Computed values

crystal & symmetry & functional & computed band gap [eV] \\
\hline
monoclinic Pd2Cu3Ag2 & C2/m, No. 12 & r²SCAN & 0.00 \\
MnTi2GeO6 & R3 & HSE06 & 2.31 \\
CaICl & C2/m & r2SCAN+rVV10 & 4.54 \\
CuC6H8O4·2H2O & P-1 & HSE06 & 4.09 \\
tetragonal Cs2Hg2GeBr4 & I4/mmm, No. 139 & r2SCAN+rVV10 & 0.14 \\
orthorhombic Fe5O4F8 & Cmmm, No. 65 & HSE06 & 2.15 \\
cubic ZrFeRhGa & F-43m, No. 216 & HSE06 & 0.00 \\
tetragonal Cr3GeN & P-4m2, No. 115 & r²SCAN & 0.00 \\